H4CoO2Br2 in C2/m, neutral O interstitial, 27-atom cell, from the pure elements / HSE06 (remark: doubtful: it includes the strain energy of another functional's geometry) / E_form 1.00 eV
Ga5N4P in R3m, neutral native Ga interstitial (Ga_i), 30-atom cell, from the pure elements / PET-MAD-S 1.6 (machine-learned potential) / E_form 4.51 eV
Y10In3Te3 in P-62m, neutral vacant Te site (VTe), 32-atom cell, from the pure elements / HSE06 (remark: doubtful: it includes the strain energy of another functional's geometry) / E_form 4.30 eV
Ti3Cu in Pm-3n, neutral vacant Ti site (VTi), 32-atom cell, Ti-rich / HSE06 (remark: doubtful: it includes the strain energy of another functional's geometry) / E_form 2.42 eV
NbWAlC in P-3m1, neutral Al-on-Nb antisite defect (AlNb), 32-atom cell, from the pure elements / PET-OMat-S (machine-learned potential) / E_form 1.67 eV
Mg2FeH6 in Fm-3m, neutral vacant H site (VH), 36-atom cell, from the pure elements / MACE-MPA-0 (machine-learned potential) / E_form 1.03 eV
Hf4SiN3 in P6_3/mmc, neutral He interstitial defect (He_i), 64-atom cell, from the pure elements / PBEsol / E_form 3.01 eV
ordered Mg0.25Cd0.75S0.5Se0.5 in Amm2, neutral vacant S site (VS) (next to 2 Cd and 2 Mg), 32-atom cell, from the pure elements / PBEsol / E_form 3.27 eV
SrPd2Al in P6_3/mmc, neutral Pd-on-Al antisite defect (PdAl), 32-atom cell, from the pure elements / PBEsol (remark: doubtful) / E_form 1.11 eV
ordered In0.6Ga0.4As0.8Sb0.2 in Cm, neutral F interstitial defect (F_i), 30-atom cell, from the pure elements / SevenNet-l3i5 (machine-learned potential) / E_form -2.08 eV
Ta2CN in P-3m1, neutral vacant Ta site (VTa) (next to 3 C and 3 N), 32-atom cell, from the pure elements / PBEsol / E_form 3.79 eV
Na2CdSnCl6 in R3, neutral Sn-on-Na antisite defect (SnNa) (site 2 of 2), 30-atom cell, from the pure elements / LDA (remark: doubtful: it includes the strain energy of another functional's geometry) / E_form 3.57 eV
NaHgSe in C2/m, neutral Xe interstitial defect (Xe_i), 24-atom cell, from the pure elements / r2SCAN (remark: doubtful: the cell, or its vacuum, may be too small for this result) / E_form 1.45 eV
VNbW2O10 in P4mm, neutral vanadium-on-W antisite defect, 28-atom cell, from the pure elements / r2SCAN (remark: doubtful) / E_form -1.63 eV
Mg2SnZnO4 in Pm, neutral Sn-on-Mg antisite defect (SnMg) (site 1 of 2), 32-atom cell, from the pure elements / HSE06 / E_form 4.07 eV
InAsO4 in Cmcm, neutral vacant O site (VO) (3-fold site), 36-atom cell, from the pure elements / PBEsol+D3 (remark: doubtful: it includes the strain energy of another functional's geometry) / E_form 2.75 eV
ordered Hf1.25Zr0.25Ti0.5N in P1, neutral vacant Hf site (VHf) (site 4 of 4), 36-atom cell, from the pure elements / vdW-DF3-opt1 (remark: doubtful: it includes the strain energy of another functional's geometry) / E_form 4.21 eV
Nb13W3 in Amm2, neutral vacant Nb site (VNb) (site 7 of 7), 32-atom cell, Nb-rich / PET-OMAD-S (machine-learned potential) / E_form 2.78 eV
Hf3Se2Te4 in P3m1, neutral Te-on-Se antisite (site 2 of 2), 36-atom cell, from the pure elements / rev-vdW-DF2 / E_form 0.80 eV
Hf4ZnInC2 in P-6m2, neutral vacant Hf site (VHf) (site 2 of 2), 32-atom cell, from the pure elements / BEEF-vdW (remark: doubtful: it includes the strain energy of another functional's geometry) / E_form 4.64 eV
TaNi4P2 in P4_2/mnm, neutral vacant Ni site (VNi), 28-atom cell, from the pure elements / r2SCAN / E_form 0.74 eV
Mg3Rh2PdIn3 in P-62m, neutral Mg-on-In antisite defect (MgIn), 27-atom cell, from the pure elements / SevenNet-0 (machine-learned potential) / E_form -0.06 eV
ordered InAs0.875Sb0.125 in R3, neutral vacant In site (VIn) (site 4 of 4), 32-atom cell, from the pure elements / optB88-vdW (remark: doubtful: it includes the strain energy of another functional's geometry) / E_form 1.46 eV
Sc4SbS2 in P2_1/m, neutral vacant Sc site (VSc) (4-fold site), 28-atom cell, from the pure elements / r2SCAN / E_form 1.57 eV
YAgAl2 in C2/m, neutral Y vacancy (16-fold site), 36-atom cell, from the pure elements / r2SCAN / E_form 2.81 eV
SrAuBi in P6_3mc, neutral vacant Au site (VAu), 24-atom cell, from the pure elements / r²SCAN-L (remark: doubtful: it includes the strain energy of another functional's geometry) / E_form 0.34 eV
SrCa2Au in P4/mmm, neutral vacant Ca site (VCa), 32-atom cell, from the pure elements / HSE06 (remark: doubtful: it includes the strain energy of another functional's geometry) / E_form 1.28 eV
Mg2ZnSb2 in P3m1, neutral vacant Zn site (VZn), 45-atom cell, from the pure elements / HSE06 (remark: doubtful: it includes the strain energy of another functional's geometry) / E_form 1.25 eV
ordered Sc0.875Al0.125N in Pmmm, neutral vacant Sc site (VSc) (site 4 of 4), 32-atom cell, from the pure elements / r2SCAN / E_form 9.90 eV
Rh2PtSn in P4/mmm, neutral Sn vacancy, 32-atom cell, from the pure elements / AM05 (remark: doubtful: it includes the strain energy of another functional's geometry) / E_form 4.25 eV
Ga6N2P3As in P3m1, neutral P-on-N antisite (site 1 of 2), 36-atom cell, from the pure elements / PBEsol+D3(BJ) (remark: doubtful: it includes the strain energy of another functional's geometry) / E_form -0.96 eV
Au5AgGa in P4/mmm, neutral vacant Au site (VAu) (12-fold site), 28-atom cell, from the pure elements / PET-OMat-S (machine-learned potential) / E_form 0.59 eV